First-principles data

Crystal & Symmetry & Case & Theory & Remark & Result \\
\hline
orthorhombic Sc$_{2}$Ru$_{2}$Al & Immm, orthorhombic & biaxially strained by +1.6% in the (001) plane & HSE06 & - & atomic volume 18 Å³/atom \\
monoclinic Ag$_{10}$InSn & C2/m, monoclinic & biaxially strained by -3% in the (001) plane & LDA & doubtful & density of states within about 0.4 eV of the Fermi energy 0.309 states/eV per atom \\
ilmenite-type calcium stannate & - & uniaxial strain ε = -1% along [11$\bar{2}$0] & PBEsol & - & strain-induced change in total energy 0.664 meV per atom; uniaxial stress (tension positive) -1.577 GPa \\
hexagonal ZrTiN$_{2}$ & P$\bar{6}$m2, hexagonal & - & PET-OMAD-S (machine-learned potential) & - & ΔE$_{f}$ -1.8 eV atom⁻¹ \\
Ni5Si & Cmmm & - & PBEsol & - & longitudinal wave velocity of the polycrystalline aggregate 6.470 km/s; v$_{t}$ (polycrystal) 3.279 km/s; Debye temperature Θ$_{D}$ from the average sound velocity 502.1 K \\
tetragonal rubidium tetrachloropalladate & P4/mmm, tetragonal & constrained to the K$_{2}$PdCl$_{4}$ lattice & PBEsol & doubtful & hole effective mass (harmonic mean over directions) 2.609 m_0 \\
LaTaO4 & Cmc21 & +2% uniaxial strain along [010], other dimensions held & HSE06 & - & calculated E$_{g}$ (direct) 5.181 eV \\
orthorhombic AgInSTe & I2$_{1}$2$_{1}$2$_{1}$, orthorhombic & - & GW (G0W0@HSE06) & - & calculated band gap 1.3 eV \\
Co2Al2GaSi & Imma & - & PBEsol+DMFT & - & calculated band gap 0.0 eV \\
rhombohedral Ag$_{4}$LiI$_{5}$ & R$\bar{3}$m, rhombohedral & - & HSE06 & - & calculated E$_{g}$ (direct) 2.363 eV \\
rhombohedral SrCaSeTe & R3m, rhombohedral & - & PET-OMat-S+D3(BJ) (machine-learned potential) & - & ΔE$_{f}$ -1.9 eV atom⁻¹ \\
orthorhombic HfV$_{2}$TaC$_{4}$ & Pmm2, orthorhombic & - & r²SCAN & - & calculated band gap 0.0 eV \\
VNb2Mo5 & I4/mmm & - & PBEsol & - & min. optical phonon freq. at Γ (imag. as negative) 162.8 cm^-1; basal-plane ρ$_{e}$-ph at 300 K 4.760 uOhm cm; phonon-induced electrical resistivity in the c direction at 300 K 4.728 uOhm cm; electron-phonon coupling strength λ 0.263; electronic mean free path ℓ at 300 K 16.21 nm \\
BaRhIrGa2 & I-4m2 & - & PBEsol & - & ΔE$_{f}$ -0.5 eV atom⁻¹ \\
orthorhombic Cs$_{2}$Au$_{2}$ZnHgTe$_{4}$ & C222, orthorhombic & - & PET-OMAD-S (machine-learned potential) & - & atomic volume 35 Å³/atom \\
Ca4CdTe5 & I4/mmm & - & optB88-vdW & - & electron effective mass m* 0.15 m_0 \\